First-principles data

When Ag self-diffusion in bulk fcc Ag is calculated with r2SCAN (remark: this method missed its lab check), the activation energy including any defect formation is 1.45 eV. When an In_Si-In_Si pair in Si (charge -1, spin 1/2, about D3d symmetry, nucleus: Si with 3 Si at 2.33 to 2.34 Å and 1 In at 2.51 Å, 2.51 Å from the atom with the most spin, mean of 6 alike) is calculated with r²SCAN on HSE06 geometries, the net spin on the atom (in its Voronoi cell) is 0.030 electrons. We ran DD-RSH-CAM on interstitial Si in zinc-blende GaP (space group F-43m) (remark: a lower state may be missing; the guest may have taken a host atom's site; a further charge may be stable; this method missed its lab check) and found that its lowest stable charge is -2 e. When a Hf_Al-N_O pair in α-Al2O3 (space group R-3c, no. 167) (C1-symmetric defect with net charge 0) is calculated with PBEsol at r²SCAN's lattice (remark: the structure may be metastable in r2SCAN), the mean distance from N to 2 Al neighbours (for the defect's N) is 1.851 Å.